DFT (r2SCAN) predicts that zirconium mononitride (Fm-3m) ((110)[1-10] shear at a constant hydrostatic pressure of 4 GPa, other stress components relaxed, stress and strain relative to the hydrostatic state) has a shear force per unit deformed area at 1.4% shear strain of 3.15 GPa, a shear force per unit deformed area at 3.5% shear strain of 7.91 GPa, a shear force per unit deformed area at 7% shear strain of 15.6 GPa and a shear force per unit deformed area at 10.5% shear strain of 22.3 GPa.

DFT (r2SCAN) gives an In atom (bonded to 5 O; 3.99 Å from the defect) at an O vacancy holding two H (charge +2; as one H on metal and a hydroxyl; the missing O was bonded to 3 Ga; nearest metals Ga at 1.9 Å, Ga at 2.0 Å, Ga at 2.4 Å, In at 3.3 Å and Ga at 3.3 Å) in indium gallium oxide (amorphous, 1 In per 1 Ga) (remark: not checked against measurements; a learned potential made the glass; without the cell's charged background, about 0.2 eV higher per unit of positive charge; with the core hole its sign may differ) an In 1s binding energy shift without final-state effects, relative to the In average in the defect-free film of -0.13 eV and an In 1s BE shift (initial state only, same atom, defective minus pristine) of 0.03 eV.

RPBE on rescaled rev-vdW-DF2 geometries predicts that Zr substituting for one Ni atom in the outermost layer of the ferromagnetic Ni(111) surface (remark: the same calculation in rev-vdW-DF2 missed its lab check on pure metals) has a Zr_Ni defect formation energy (μ_Zr from solid Zr, μ_Ni from ferromagnetic bulk Ni) of -1.36 eV and an energy change on moving the impurity to this site from an equivalent site 4.0 Å below the surface of -0.55 eV.

optB88-vdW//rev-vdW-DF2 gives the reaction Ir(cod)(Cp)* → Ir(cod)* + (Cp)* on Ir(111) precovered with 7.4 O per nm² (1.61 nm² cell, cod: 1,5-cyclooctadiene) (remark: the same calculation in rev-vdW-DF2 missed its lab check on clean surfaces' barriers; DFT didn't follow the whole path; the clean surface's value is doubtful; it binds differently on the clean surface) a transition-state destabilization relative to the clean surface, both energies referenced to the gas (positive = less stable) of 0.18 eV.

LAK ΔSCF on r2SCAN geometries predicts that an N atom (bonded to 4 Ti at 2.05 to 2.12 Å and 1 Hf at 2.17 Å; 2.2 Å from the defect's centre; in the electrode's outer plane) at a Ti vacancy (in the electrode's outer plane) in a stack of metal-insulator-metal stack (amorphous HfO<sub>2</sub>, TiN(001) electrodes) (remark: atoms' shifts narrowly missed their lab check; one small model of the interface; the stack has a lower, rebuilt form) has a Fermi-level-referenced N 1s binding energy (calibrated with one measured line) of 396.68 eV and a N 1s core-electron binding energy (CEBE) minus its mean inside the electrode without the defect of -0.38 eV.

harmonic transition-state theory on optB88-vdW//rev-vdW-DF2 predicts that the reaction Ni(Me-amd)2* + H* → Ni(Me-amd)* + HMe-amd* on Ni/Si-terminated NiSi(010) (axes b < a < c) (HMe-amd: N,N'-dimethylacetamidine, Me-amd: N,N'-dimethylacetamidinate) (remark: the same calculation in rev-vdW-DF2 missed its lab check on barriers; the surface itself rearranges; only an estimate, as no saddle converged) has a base-10 logarithm of the per-site forward rate constant in s⁻¹ at 200 °C and unit coverages of 4.2, a base-10 logarithm of the per-site forward rate constant in s⁻¹ at 300 °C and unit coverages of 5.8, a base-10 logarithm of the per-site forward rate constant in s⁻¹ at 400 °C and unit coverages of 7.0 and a log₁₀(k_−1/s⁻¹), reverse step, per site with θ = 1 for each reacting adsorbate, T = 300 °C of 1.5.

DFT (r2SCAN) predicts that an In atom (neighbours O at 2.17, 2.18, 2.19, 2.21 and 2.31 Å; nearest metal Ga at 2.91 Å; 2.02 Å from the defect) at an O vacancy holding one H (charge 0; as H on metal; the missing O was bonded to 1 In, 1 Ga and 2 Zn; nearest metals Ga at 1.6 Å, In at 2.0 Å, Zn at 2.6 Å, Zn at 2.7 Å and Zn at 2.7 Å) in amorphous mixed oxide of indium, gallium and zinc in the atomic proportions 5:1:6 (remark: a learned potential made the glass; it may ionize in a larger cell; this form is never the stable one in HSE06) has a s-orbital spin population in the atom's PAW sphere of 0.054 electrons, an atomic p spin population (PAW sphere) of 0.042 electrons and a local d spin magnetization in the PAW sphere of 0.011 electrons.

hybrid DFT (HSE06) predicts that the B–B complex (B<sub>C</sub>–B<sub>C</sub>) in diamond (carbon) (spin-1/2 defect with charge -1 in a roughly D<sub>3d</sub> configuration) has an integrated spin density summed over all B sites of 0.62 electrons and an integrated spin density summed over all C sites of 0.38 electrons.

DFT (PBEsol) gives a single Al adatom at an A-type step on Al(111) with 50% W in the edge row, at every other site (remark: the same calculation in r2SCAN+rVV10 missed its lab check on metal adatoms; the adatom is metastable, as it's lower once it enters or rearranges the surface; probably depends on the cell's size; the added element's arrangement is assumed) an atomic adsorption energy at the ascending step edge, relative to the free atom (negative if bound) of -4.154 eV.

DFT (PBEsol) predicts that TiO<sub>2</sub> in the rutile structure with Ti partially replaced by Mg and W (1 and 1, respectively, in 16 formula units) (putative ground state (lowest found), stress-free, Fmm2, axes of the ideal rutile cell, a ≤ b) (remark: the same calculation in PBEsol on the r2SCAN+rVV10 structure missed its lab check) has a clamped-ion permittivity ε<sub>∞</sub>,a of 7.01, an ε^∞_bb of 7.01 and an electronic (ion-clamped) permittivity along c of 8.21.

ωB97X-D3(BJ) predicts that the gas-phase ligand-exchange reaction SnH<sub>2</sub>(CH<sub>3</sub>)<sub>2</sub> + AlH<sub>3</sub> → SnH<sub>3</sub>(CH<sub>3</sub>) + AlH<sub>2</sub>(CH<sub>3</sub>) has a Sn–C interatomic distance for the bond that reacts in the first reactant of 2.13 Å, a Mayer bond order in reactant 1 of the Sn–C bond involved in the reaction of 1.03, a Hirshfeld charge of Sn in the first reactant of 0.43 e, an Al–H bond length (reacting bond, second reactant) of 1.59 Å, a Mayer bond order of the reacting Al-H bond in the second reactant of 0.95 and a Hirshfeld atomic charge q(Al) in the second reactant of 0.49 e.

DFT (r2SCAN) gives an O atom (bonded to 3 Ga and 1 Zn; 3.24 Å from the defect) at an O vacancy (charge +2; the missing O was bonded to 2 Ga and 1 Zn; nearest metals Zn at 2.4 Å, Ga at 2.5 Å, Ga at 2.8 Å, Ga at 2.9 Å and Zn at 3.3 Å) in gallium zinc oxide (amorphous, 2 Ga per 1 Zn) (remark: not checked against measurements; a learned potential made the glass; without the cell's charged background, about 0.2 eV higher per unit of positive charge; with the core hole its sign may differ) an O 1s binding energy shift without final-state effects, relative to the O average in the defect-free film of 0.24 eV and an O 1s BE shift (initial state only, same atom, defective minus pristine) of -0.28 eV.